Simulation summary

ordered In$_{0.75}$Ga$_{0.25}$P (space group Amm2), P$_{\mathrm{Ga}}$[0] defect, pure-element reservoirs, 32-atom supercell by r2SCAN+D4+SOC (remark: doubtful: it includes the strain energy of another functional's geometry) → formation enthalpy 2.79 eV
SnGeSe2 (space group P21/m), sheet, 1 layer by rev-vdW-DF2 (remark: doubtful) → E$_{vac}$ − E$_{VBM}$ 4.47 eV
SnC (space group P63mc), Bi substituting for Sn (site 2 of 2), 1 in 16 by DFT-PBE (remark: doubtful) → total magnetic moment per cell 0.001 Bohr magnetons, largest single-site spin moment (m$_{max}$) 0.000 Bohr magnetons
ordered AlP$_{0.25}$As$_{0.5}$Sb$_{0.25}$ (space group R3m), (11$\bar{2}$0) surface plane, 10.2 Å thick layer by DFT-PBE → electron affinity 4.48 eV
ordered InP$_{0.75}$As$_{0.25}$ (space group Cm), (010) surface plane, 6.3 Å thick layer by DFT-PBEsol → specific surface energy 0.63 J/m2
BiSbSeTe2 (space group Pm), sheet, 2 layers by r2SCAN+D3(BJ) → cleaving energy 0.33 J/m2
CrLiS$_2$ (space group C2/m), V$_{\mathrm{Cr}}$[0] defect, 32-atom host supercell by DFT-PBEsol → average outward displacement of the defect's nearest neighbors 0.026 angstrom, maximum atomic displacement in the host lattice 0.194 angstrom
AsBrCd$_2$ (space group R3m), 2D sheet, 1-layer-thick film by PBE+D3(BJ) → calculated electronic band gap 0.00 eV